r2SCAN gives CaTa$_{2}$O$_{6}$ (space group #12) an average volume of calcium atoms by Bader partitioning of 12.3 Å3, an average volume of tantalum atoms by Bader partitioning of 9.6 Å3 and an average volume of oxygen atoms by Bader partitioning of 15.4 Å3. r2SCAN+rVV10 shifted to the HSE06 gap gives KTlAl$_{2}$Br$_{8}$ (space group #148) a direct absorption onset at α = 1 μm⁻¹ of 5.66 eV, a calculated excess of the optical onset over the energy gap of 0.02 eV, a direct absorption onset at α = 10 μm⁻¹ of 5.71 eV, a direct contribution to the absorption coefficient at 589 nm of 0.00 per μm and an ideal PCE at 0.5 μm absorber thickness (direct transitions only) of 0.0 %. r2SCAN predicts that BaEu2ZnO5 (space group Pnma) has a shear modulus of 57.2 GPa, a tensile modulus of 149 GPa, a Poisson's coefficient ν of 0.30, a mass density of 7.48 g/cm^3, a bulk modulus of 125 GPa and an A^U of 0.62. r2SCAN+rVV10 predicts that Ga4SnSb2Se (space group I-42m) has a calculated VBM–CBM gap of 0.35 eV. r2SCAN gives Zn$_{2}$VN$_{3}$ (space group #36) a shear modulus of 67.1 GPa, a tensile modulus of 178 GPa, a Poisson's coefficient ν of 0.33, a mass density of 5.40 g/cm^3, a bulk modulus of 170 GPa and an A^U of 0.07. r2SCAN+rVV10 gives Cu$_{2}$HfSe$_{3}$ (space group #11) an electron effective mass m$_{e}$* along the b direction of 0.24 mₑ, a conduction-band effective mass at 2° from the c axis of 1.3 mₑ and an electron eff. mass (2° off the (100) normal) of 7.0 mₑ. r2SCAN gives CuP$_{3}$O$_{8}$ (space group #12) a VB1–VB2 splitting of 0.05 eV. r2SCAN+rVV10 predicts that C$_{10}$H$_{10}$Cl$_{3}$MnN$_{2}$O (space group #2) has an electron effective mass at 13° from [011] of 4.2 mₑ and an electron effective mass at 14° from [01−1] of 5.0 mₑ. r2SCAN predicts that Sr4PdPt (space group P4/mmm) has a mean Bader effective charge Q$_{B}$ of Sr of 1.19 e, a mean Bader effective charge Q$_{B}$ of Pd of -2.28 e and a mean Bader effective charge Q$_{B}$ of Pt of -2.48 e. r2SCAN gives CsTlTiO$_{3}$ (space group #63) an electron DOS mass m$_{de}$ of 1.7 mₑ, an effective conduction band density of states (300 K) of 5.3e+19 per cm³, an energy difference between the first and second conduction bands of 0.61 eV, a valence-band hole effective mass of 2.3 mₑ, a hole density-of-states effective mass of 6.6 mₑ and a VB effective density of states at 300 K of 4.2e+20 per cm³. HSE06 gives AcMn$_{3}$Cr$_{4}$O$_{12}$ (space group #204) a max abs(m) in Mn atomic spheres of 3.38 μB and a max abs(m) in Cr atomic spheres of 2.42 μB. r2SCAN+rVV10 shifted to the HSE06 gap gives C$_{6}$H$_{12}$N$_{6}$O$_{10}$Zn (space group #2) an index of refraction at 19° to the a-axis for a wavelength of 589 nm of 1.54, a RI at 589 nm (vibration direction 7° from b) of 1.79 and a refractive index (589 nm, 35° from c) of 1.89. r2SCAN+rVV10 gives RbCeBeSe$_{4}$ (space group #11) a net magnetic moment μ of 0.04 μB per atom. r2SCAN predicts that Mn$_{2}$IrAl (space group #216) has an atomic volume of 13.8 A^3/atom. r2SCAN predicts that HfZr$_{5}$ (space group #191) has an Im ε$_{inter}$ at ħω = 0.5 eV of 62, an Im ε$_{inter}$ at ħω = 0.75 eV of 48, an Im ε$_{inter}$ at ħω = 1 eV of 36, an Im ε$_{inter}$ at ħω = 1.25 eV of 34, an Im ε$_{inter}$ at ħω = 1.5 eV of 27 and an Im ε$_{inter}$ at ħω = 2 eV of 23. r2SCAN predicts that LaNi$_{3}$CuAl (space group #10) has an average volume of lanthanum atoms by Bader partitioning of 20.1 Å3, an average volume of nickel atoms by Bader partitioning of 15.4 Å3, an average volume of copper atoms by Bader partitioning of 15.6 Å3 and an average volume of aluminum atoms by Bader partitioning of 8.5 Å3.